* Cu<sub>2</sub>BaO<sub>2</sub> in I4<sub>1</sub>/amd, +1% uniaxial strain along [100]: optB88-vdW calculated band gap 1.26 eV
* SnCaBaO<sub>4</sub> in Cmc2<sub>1</sub>: GAM calculated band gap 2.41 eV
* C<sub>7</sub>H<sub>10</sub>Se<sub>5</sub> in P1: r2SCAN+rVV10 calculated band gap 1.62 eV
* TaCoSr<sub>2</sub>O<sub>6</sub> in Fm-3m: PBEsol+SOC calculated band gap 0.66 eV
* C<sub>10</sub>H<sub>8</sub>N<sub>2</sub> in P2<sub>1</sub>/c, at 3 GPa: r2SCANh calculated band gap 3.82 eV
* BiScPb<sub>2</sub>O<sub>6</sub> in Fm-3m, on the lattice of Ba2ScBiO6: GGA-PBEsol calculated band gap 1.76 eV
* MoZr<sub>2</sub>Te<sub>6</sub> in C2/m: mBEEF calculated band gap 0.00 eV
* Pd<sub>4</sub>RuTa in F-43m: HISS calculated band gap 0.00 eV
* Mn<sub>2</sub>BaF<sub>6</sub> in P-31m, spins parallel: GW (G0W0@r2SCAN) calculated band gap 5.84 eV
* Si2H7NS in Cc: rVV10 calculated band gap 2.81 eV
* SnMgAs<sub>2</sub>O<sub>8</sub> in C2/m: GGA-PBEsol calculated band gap 1.64 eV
* t-zirconia: vdW-DF calculated band gap 3.93 eV; vs experimental value: band gap = 5.8 eV (tetragonal)
* Ga<sub>5</sub>In<sub>2</sub>PAs<sub>6</sub> in R3m: LDA calculated band gap 0.00 eV
* Sc<sub>3</sub>AsSeS in Imm2, -1.5% biaxial strain in the (001) plane, other dimensions held: HSE12s calculated band gap 0.00 eV
* C<sub>4</sub>H<sub>5</sub>BrN<sub>2</sub>O in P-1, -1% biaxial strain in the (001) plane: HSE06+D3 calculated band gap 5.16 eV
* HfS<sub>2</sub> (hafnium disulfide) in P-6m2: B3PW91 calculated band gap 1.45 eV; vs experimental value: HfS2 (P-3m1): band gap = 1.9 eV
* Mo<sub>3</sub>V in Fm-3m, at 7.5 GPa: HSE06 calculated band gap 0.00 eV
* SrO<sub>2</sub> (strontium peroxide) in C2/c, +0.75% shear strain between [010] and [001]: HSE06 calculated band gap 5.06 eV
* MnBeO<sub>2</sub> in I-42d: GGA-PBEsol (remark: not the ground state) calculated band gap 0.63 eV
* BaCu2TiS4 in I222, at 3 GPa: GW (G0W0@r2SCAN) calculated band gap 1.39 eV
* In<sub>3</sub>BN<sub>4</sub> in R-3m, at 6 GPa: HSE06 calculated band gap 1.41 eV
* Ti2WGe2 in P4/mbm: HSEsol calculated band gap 0.00 eV
* ScSrS<sub>2</sub> in R-3m, on the lattice of CaScS2: HSE12s calculated band gap 0.00 eV
* SnSc<sub>3</sub>O in Pm-3m: r2SCAN+SOC calculated band gap 0.00 eV
* YTeSe2O in P4/nmm, on the lattice of LaTeSe2O: HSE06 calculated band gap 0.00 eV
* MgZrIrAl in F-43m: HSE06 calculated band gap 1.46 eV
* Au<sub>2</sub>KP in I-42d, +0.75% biaxial strain in the (001) plane: HSE06 (remark: doubtful) calculated band gap 1.55 eV
* CdZnMg<sub>4</sub>O<sub>6</sub> in C2, +2% uniaxial strain along [010], other dimensions held: r²SCAN calculated band gap 2.61 eV
* Zr<sub>6</sub>N<sub>6</sub>TeS<sub>2</sub> in P-31m: HSEsol calculated band gap 1.04 eV
* GaNi<sub>9</sub>Sc<sub>2</sub> in P4/mmm, +2.4% biaxial strain in the (001) plane, other dimensions held: LDA calculated band gap 0.00 eV
* CsInMo2O8 in P-3m1, +2.4% uniaxial strain along [11-20]: SCAN0 calculated band gap 6.84 eV
* FeAsO<sub>4</sub> (ferric arsenate) in I4<sub>1</sub>/a, at 6 GPa: r²SCAN calculated band gap 1.78 eV